Computed values

With DFT (r2SCAN), we obtain for ordered LaZn0.5Cd0.5Si (Pc, no. 7) (periodic 2/2 multilayer) an average distance d_avg from Zn to the 3 nearest atoms of 2.439 Å and an average distance d_avg from Cd to the 3 nearest atoms of 2.592 Å.
With DFT (PBEsol), we obtain for ordered Zn0.5Cd0.5SbP (Pm, no. 6) (periodic 2/2 multilayer) an average distance d_avg from Zn to the 3 nearest atoms of 2.551 Å and an average distance d_avg from Cd to the 3 nearest atoms of 2.743 Å.